Compound, Symmetry, Case, Method, Result
MnF3, R-3, transition: Curie, "PBE force theorem, mean field", Curie point from molecular-field theory with force-theorem exchange constants 334 K
InNa₂Sb, Fm3̄m, -, r2SCAN+rVV10, average volume per atom 25.9 A^3/atom